Computed values

| Compound | Symmetry | Method | Remark | ΔHf [eV/atom] |
|---|---|---|---|---|
| Cr4AgCdSe8 | F-43m, no. 216 | PET-OMat-S (machine-learned potential) | - | -0.5 |
| LiFeS2 | I41/amd | WC | doubtful: it includes the strain energy of another functional's geometry | -0.7 |
| IrRhPb4 | P4/mmm, no. 123 | PET-OMat-S (machine-learned potential) | - | 0.1 |
| HgZn2S2Te | P3m1, no. 156 | PET-OMAD-S (machine-learned potential) | - | -0.4 |
| KTaO2 | R3m, no. 160 | DFT (LDA) | - | -2.5 |
| Zn4S2SeTe | Ama2 | DFT-r2SCAN | - | -0.8 |
| BaIrRhO6 | P-31m, no. 162 | SevenNet-l3i5 (machine-learned potential) | - | -1.2 |
| Ti4MnAu3 | P4/mmm, no. 123 | DFT-r2SCAN | - | -0.4 |
| Y2Sc2O | P4/mmm, no. 123 | DFT-r2SCAN | - | -1.3 |
| MgZrRuRh | P-42m, no. 111 | PET-MAD-S 1.6 (machine-learned potential) | - | -0.6 |
| WAl4 | I4/m | PET-MAD-S 1.6 (machine-learned potential) | - | -0.2 |
| BaCo4O7 | P6_3/m, no. 176 | DFT-PBEsol | not the ground state; doubtful | -1.4 |